Formula; Symmetry; Functional; Mean bond length at the Ag site for 10-fold coordination [Å]; Mean bond length at the Cd site for 10-fold coordination [Å]
Sr4CdAg3In4; Pm; r²SCAN; 3.292; 3.330